Within rev-vdW-DF2, Zr(NMe2)4 adsorbed on bare W(110) (coverage 0.88 per nm², intact) (remark: at best metastable, as a reacted form is lower in r2SCAN+rVV10) is found to have a shortest interfacial N-W bond, adsorbate N to substrate W of 2.28 Å.